DFT results

ScNbNi2Ge2 in R3m by strained cells' stresses (r2SCAN) -> longitudinal modulus, as AMSET was given it 265 GPa